- a-InGaZnO<sub>4</sub> (low density, 5.24 g/cc), Ga atom (bonded to 4 O; 1.90 Å from the defect) at an O vacancy (charge +2; the missing O was bonded to 1 In and 2 Ga; nearest metals Ga at 1.9 Å, Ga at 2.0 Å, In at 2.6 Å, In at 3.0 Å and Zn at 3.5 Å): HSE06 on r2SCAN geometries (remark: such values missed their lab check; a learned potential made the glass) NQCC C_Q for Ga-71 25.3 MHz